- atom of phosphorus replacing scandium at the coincidence interface joining the (111) face of Al3Sc to the (0001) face of ruthenium, 0.87 nm² of interface per solute atom, supercell with 3:13 surface cells, rotation angle 16.1°, in-plane strains in Ru of 2.7% and 2.7%: r²SCAN (remark: not checked against measurements; an idealized interface, with no sites tried inside the Ru; the conductor would break within itself first) free-surface segregation energy from a substitutional site in bulk Al3Sc (negative if bound) (solute on the Ru fracture surface) -2.75 eV